Simulation summary

| Compound | Symmetry | Functional | Remark | Maximum zone-center phonon frequency (no LO-TO splitting) [1/cm] |
|---|---|---|---|---|
| CaCd2O3 | P-3m1 | PBEsol | without LO-TO splitting | 462 |